Ba$_{12}$CoHf$_{10}$NbO$_{36}$ [R3m, #160] (no spin) was studied in r2SCAN+rVV10, where its formation energy equals -3.56 eV/atom.
Within r2SCAN meta-GGA, the (10$\bar{1}$3) surface of CaO$_{6}$SiTe [P$\bar{6}$c2, #188] (remark: may be polar) is found to have a surface energy of 1.25 J/m2.
Within r2SCAN meta-GGA, the (0001) surface of CdO$_{7}$Pt$_{3}$ [R$\bar{3}$, #148] is found to have a surface energy of 0.26 J/m2.
Within r2SCAN+U, CeO$_{8}$SrV$_{2}$ [I$\bar{4}$, #82] (no spin) is found to have a calculated band gap of 1.48 eV.